compound	system	functional	remark	result
amorphous SiO2 of low density	one NH3 molecule, at one cell's bottleneck, in a ring of 8 Si and 8 O atoms, centred 2.74 Å from the nearest atom of the undisturbed glass, closest contact H to O 2.21 Å	transition-state theory on r2SCAN+rVV10	not checked against measurements; the glass is a bond-switching model; may hold only below about 10^2 Pa; the top is approximate, as no saddle converged; uncertain by an order of magnitude or more; a real film may be far more permeable	log_10 of the 25 °C dilute-gas permeability through that cell, expressed in mol s⁻¹ m⁻¹ Pa⁻¹ -13.0
porous OSG (SiCOH) with CH3/Si = 2/3 (Si₂₇C₁₈O₄₅H₅₄ cell)	one H2 molecule	transition-state theory on PBE0-D3(BJ) on r2SCAN+rVV10 geometries	not checked against measurements; the glass is a bond-switching model; may be far too high, as there is hardly a barrier; uncertain by an order of magnitude or more; a real film may be far more permeable; in some cells a lower path may be missing, or the gas only turns or shifts at the saddle, or the top is approximate, as no saddle converged, or one of the path's saddles is unconfirmed, so the barrier may be too low	decadic logarithm of the gas permeability coefficient in mol/(m s Pa), low-concentration limit, 25 °C, median of 5 model cells -10.9; decadic logarithm of the gas permeability coefficient in mol/(m s Pa), low-concentration limit, 200 °C, median of 5 model cells -11.0; decadic logarithm of the gas permeability coefficient in mol/(m s Pa), low-concentration limit, 400 °C, median of 5 model cells -11.0
CH₂-bridged OSG (SiCOH) with CH₂ at 25% of the bridging sites (modeled as Si₃₂C₁₆O₄₈H₃₂)	one NO molecule	transition-state theory on PBE0-D3(BJ) on r2SCAN+rVV10 geometries	not checked against measurements; the glass is a bond-switching model; the search can miss sites where the gas takes an electron or reacts; uncertain by an order of magnitude or more; a real film may be far more permeable	decadic logarithm of the gas permeability coefficient in mol/(m s Pa), low-concentration limit, 25 °C, median of 5 model cells -23.7; decadic logarithm of the gas permeability coefficient in mol/(m s Pa), low-concentration limit, 200 °C, median of 5 model cells -20.5; decadic logarithm of the gas permeability coefficient in mol/(m s Pa), low-concentration limit, 400 °C, median of 5 model cells -18.8
amorphous SiO₂ (OH/Si = 1/6, modeled as Si₃₆O₇₅H₆)	one Kr atom, in the ring of 7 Si and 7 O forming one cell's limiting constriction, whose centre lies 2.16 Å from the nearest atom of the undistorted network, shortest contact 2.75 Å for Kr···O	transition-state theory on r2SCAN+rVV10	not checked against measurements; the glass is a bond-switching model; may hold only below about 10^5 Pa; uncertain by an order of magnitude or more; a real film may be far more permeable	log_10 of the 25 °C dilute-gas permeability through that cell, expressed in mol s⁻¹ m⁻¹ Pa⁻¹ -37.3
amorphous carbon hydrogenated to 36 at.% H (model composition C₉₆H₅₄)	one triplet O2 molecule, one amorphous cell, at the diffusion path's bottleneck, nearest atom 1.8 Å from its center in the gas-free matrix, minimum penetrant–matrix distance O–H 1.86 Å	transition-state theory on r2SCAN+rVV10	not checked against measurements; the glass is a bond-switching model; the search can miss sites where the gas takes an electron or reacts; another electronic state may be lower; a lower path may be missing; uncertain by an order of magnitude or more; a real film may be far more permeable	log_10 of the 200 °C dilute-gas permeability through that cell, expressed in mol s⁻¹ m⁻¹ Pa⁻¹ -24.2; log_10 of the 400 °C dilute-gas permeability through that cell, expressed in mol s⁻¹ m⁻¹ Pa⁻¹ -21.4
Si₄₀O₄₀N₁₈C₁₀H₁₄ model of amorphous SiOCN with 11 at.% hydrogen	one CO2 molecule, at one cell's bottleneck, in a ring of 8 Si, 2 C, 1 N and 5 O atoms, centred 1.86 Å from the nearest atom of the undisturbed glass, closest contact C to H 2.35 Å	transition-state theory on r2SCAN+rVV10	not checked against measurements; the glass is a bond-switching model; for the intact gas, which may also react with the glass; uncertain by an order of magnitude or more; a real film may be far more permeable	log_10 of the 200 °C dilute-gas permeability through that cell, expressed in mol s⁻¹ m⁻¹ Pa⁻¹ -27.4; log_10 of the 400 °C dilute-gas permeability through that cell, expressed in mol s⁻¹ m⁻¹ Pa⁻¹ -23.9
Si₄O₅N₂ (amorphous)	one Ar atom	transition-state theory on r2SCAN+rVV10	not checked against measurements; a learned potential made the glass; uncertain by an order of magnitude or more; a real film may be far more permeable	decadic logarithm of the gas permeability coefficient in mol/(m s Pa), low-concentration limit, 25 °C, median of 5 model cells -50.7; decadic logarithm of the gas permeability coefficient in mol/(m s Pa), low-concentration limit, 200 °C, median of 5 model cells -37.1; decadic logarithm of the gas permeability coefficient in mol/(m s Pa), low-concentration limit, 400 °C, median of 5 model cells -30.2; decadic logarithm of the gas permeability coefficient in mol/(m s Pa), low-concentration limit, 900 °C, median of 5 model cells -23.2